First-principles data

compound  symmetry  case  method  remark  result
Al2As4B4PSb  Cm, No. 8  -  HSE12s  -  directionally averaged hole effective mass (harmonic mean) 0.253 m0; Hill-averaged shear modulus G_H 84.38 GPa; Young's modulus (Voigt–Reuss–Hill average) 202.1 GPa; largest normal-mode wavenumber at the simulation cell's Brillouin-zone center 678.8 cm-1; mixing energy relative to AlB2PAs2 and AlB2SbAs2 in the Imm2 structure 17.60 meV per atom; VRH Poisson's ratio 0.197
TlSe-type KInS2  I4/mcm  -  LDA  -  directionally averaged hole effective mass (harmonic mean) 0.983 m0
Br2ClY  C2/m, No. 12  -  optPBE-vdW  -  directionally averaged hole effective mass (harmonic mean) 1.465 m0
KNaPH  P3m1  -  LDA  -  directionally averaged hole effective mass (harmonic mean) 0.981 m0
BaPdO3  C2/m  -  r2SCAN+rVV10  doubtful  directionally averaged hole effective mass (harmonic mean) 2.409 m0
BeZn2TeSe2  Cm  -  PBEsol  -  directionally averaged hole effective mass (harmonic mean) 0.282 m0; Hill-averaged shear modulus G_H 31.67 GPa; Young's modulus (Voigt–Reuss–Hill average) 81.33 GPa; largest normal-mode wavenumber at the simulation cell's Brillouin-zone center 494.1 cm-1; mixing energy relative to BeZn2Te3 and BeZn2Se3 in the P3m1 structure 17.54 meV per atom; VRH Poisson's ratio 0.284
O8Pb5Sr3  Cm, No. 8  -  r2SCAN+rVV10  -  directionally averaged hole effective mass (harmonic mean) 0.549 m0
Ga2Al3As4Sb  Imm2  -  LDA  -  directionally averaged hole effective mass (harmonic mean) 0.148 m0
InSiTe3  C2/m, No. 12  -  TM  -  directionally averaged hole effective mass (harmonic mean) 0.419 m0
Au2S5SeTh2Tl2  Amm2, No. 38  -  PBEsol  -  directionally averaged hole effective mass (harmonic mean) 0.799 m0; optical transition energy (median) 4.194 eV; mixing energy relative to ThTlAuSe3 and ThTlAuS3 in the Cmcm structure 1.575 meV per atom
Sr2MoW3S12  C2  -  r2SCAN  doubtful  directionally averaged hole effective mass (harmonic mean) 0.658 m0
Ca2O3Zn  Cmc21, No. 36  -  r2SCAN+D3(BJ)  doubtful  directionally averaged hole effective mass (harmonic mean) 2.062 m0
I6Na2Te  R-3, No. 148  -  rVV10  -  directionally averaged hole effective mass (harmonic mean) 1.042 m0; Hill-averaged shear modulus G_H 7.29 GPa; Young's modulus (Voigt–Reuss–Hill average) 18.89 GPa; C11 26.11 GPa; C12 9.40 GPa; C13 11.11 GPa
Br6Ca2Hg  C2/m, No. 12  2D sheet, 1L nanosheet  r2SCAN+D3(BJ)-ATM  -  directionally averaged hole effective mass (harmonic mean) 1.096 m0
BiSbSe3  -  sheet  PBEsol  -  directionally averaged hole effective mass (harmonic mean) 0.799 m0
FeLaO6Sr2  Fm-3m, No. 225  -  r2SCAN  not the ground state; doubtful  directionally averaged hole effective mass (harmonic mean) 1.790 m0